{"compound": "Ga4Te2SeS", "space_group": "P3m1", "system": "-2.4% uniaxial strain along [11-20], other dimensions held", "method": "PBE+D3(BJ)", "remark": "doubtful: the gap is so narrow that the bands may be crossed or inverted", "calculated minimum direct band gap [eV]": 0.053}
{"compound": "rutile hafnium oxide", "experimental value": "HfO2 (phase not stated): smallest direct gap 5.9 eV", "method": "HSE06@PBE", "calculated minimum direct band gap [eV]": 5.733}